Computed values

| Formula | Space group | Case | Functional | Result |
|---|---|---|---|---|
| RuNbN2 | P4/mmm | at 12 GPa | PET-MAD-S 1.6 (machine-learned potential) | frequency of the lowest Γ-point optical mode (negative values denote imaginary frequencies) -231.7 cm⁻¹ |
| InAl2As3 | P3m1 | on the lattice of InAl2Sb3 | GGA-PBEsol | average nearest-neighbor distance 2.674 Å; average As-site bond length (4 nearest neighbors) 2.713 Å |